Calculated properties

Calculations on the Mn2GaSi(100) surface (Pmn2_1) (film thickness 7.7 Å) with PBE yield a net moment of 1.26 μB per atom.

With PBE, we obtain for the marcasite-type chromium diantimonide(001) surface (film thickness 7.8 Å) (remark: not the ground state) a net moment of 1.08 μB per atom.

With PBEsol, we obtain for a (10-10)-cut slab of niobium nitride (thickness of about 10 Å, with substitution of the outermost Nb by Mo) a net moment of 0.17 μB per atom.

Calculations on a (111)-cut slab of cobalt (thickness: approx. 10 Å) with LDA yield a net moment of 1.60 μB per atom.